Simulation summary

Rh7Au [Fm-3m]; BLYP; volume 15.4 Å³ per atom
Ti2NbMn3 [P4/mmm], -1.5% uniaxial strain parallel to [001]; r2SCAN; volume 13.3 Å³ per atom
Co2Pt3Ni2 [I4mm]; HSE06 (remark: doubtful: the cell isn't fully relaxed); volume 13.4 Å³ per atom
MgRhZn2O6 [R3], at 5 GPa; r2SCAN; volume 10.0 Å³ per atom
BaInAlF6 [P312]; r2SCAN; volume 18.3 Å³ per atom
Fe2Co2In [R-3m]; r2SCAN; volume 13.1 Å³ per atom
VTaMoIr [F-43m]; PBEsol; volume 14.9 Å³ per atom
BaRh3Zn2 [P6/mmm], -1.2% equibiaxial strain in (0001); LDA; volume 16.9 Å³ per atom